{"formula": "ZrGeSi4N8", "sg": "I-4, No. 82", "xc": "DFT-PBEsol", "wavenumber of the lowest-lying optical phonon at the Brillouin zone centre (negative if imaginary) [cm-1]": 22.33}
{"formula": "Pb2ScTaO6", "sg": "P4/mmm, No. 123", "xc": "DFT-PBEsol", "wavenumber of the lowest-lying optical phonon at the Brillouin zone centre (negative if imaginary) [cm-1]": -132.5}
{"formula": "TiGaBr6", "sg": "R-3, No. 148", "xc": "DFT-PBEsol", "wavenumber of the lowest-lying optical phonon at the Brillouin zone centre (negative if imaginary) [cm-1]": 52.36}
{"formula": "Nb7Mo", "sg": "P4/mmm", "xc": "GFN1-xTB (tight binding)", "wavenumber of the lowest-lying optical phonon at the Brillouin zone centre (negative if imaginary) [cm-1]": 56.78}
{"formula": "Ti2CoCu", "sg": "P4/mmm, No. 123", "xc": "EAM (force field)", "wavenumber of the lowest-lying optical phonon at the Brillouin zone centre (negative if imaginary) [cm-1]": 170.3}
{"formula": "ScPtSi", "sg": "I41md, No. 109", "xc": "MACE-MPA-0 (machine-learned potential)", "wavenumber of the lowest-lying optical phonon at the Brillouin zone centre (negative if imaginary) [cm-1]": 69.85}
{"formula": "MgMn3SSe3", "sg": "P3m1, No. 156", "xc": "PET-OMat-S (machine-learned potential)", "wavenumber of the lowest-lying optical phonon at the Brillouin zone centre (negative if imaginary) [cm-1]": 38.25}
{"formula": "Mg3Cd3Se5Te", "sg": "P3m1, No. 156", "xc": "PET-OMat-S (machine-learned potential)", "wavenumber of the lowest-lying optical phonon at the Brillouin zone centre (negative if imaginary) [cm-1]": 10.31}
{"formula": "PtCo2Pd", "sg": "P3m1, No. 156", "xc": "EAM (force field)", "wavenumber of the lowest-lying optical phonon at the Brillouin zone centre (negative if imaginary) [cm-1]": 67.54}
{"formula": "ThOI2", "sg": "R3m, No. 160", "xc": "SevenNet-l3i5+D3(BJ) (machine-learned potential)", "wavenumber of the lowest-lying optical phonon at the Brillouin zone centre (negative if imaginary) [cm-1]": 61.13}
{"formula": "Zr2Ti4FeAs2", "sg": "Amm2, No. 38", "xc": "SevenNet-0 (machine-learned potential)", "wavenumber of the lowest-lying optical phonon at the Brillouin zone centre (negative if imaginary) [cm-1]": 78.35}
{"formula": "Pd2Si", "sg": "P63/mmc, No. 194", "xc": "SevenNet-l3i5 (machine-learned potential)", "wavenumber of the lowest-lying optical phonon at the Brillouin zone centre (negative if imaginary) [cm-1]": -123.2}
{"formula": "Li6UO6", "sg": "R-3m, No. 166", "case": "ε_[1-100] = +2%, uniaxial", "xc": "DFT-PBEsol", "wavenumber of the lowest-lying optical phonon at the Brillouin zone centre (negative if imaginary) [cm-1]": 29.33, "ε_∞ (isotropic average)": 3.208, "long-wavelength index of refraction (isotropic average)": 1.791}
{"formula": "RbIF6", "sg": "R-3m, No. 166", "xc": "PET-MAD-S 1.6 (machine-learned potential)", "wavenumber of the lowest-lying optical phonon at the Brillouin zone centre (negative if imaginary) [cm-1]": -54.54}
{"formula": "VAu5As", "sg": "P4/mmm", "xc": "PET-OMat-S (machine-learned potential)", "remark": "not the ground state", "wavenumber of the lowest-lying optical phonon at the Brillouin zone centre (negative if imaginary) [cm-1]": 51.38}
{"formula": "MnBeZn2S4", "sg": "I-42m, No. 121", "xc": "PET-OMat-S (machine-learned potential)", "wavenumber of the lowest-lying optical phonon at the Brillouin zone centre (negative if imaginary) [cm-1]": 98.04}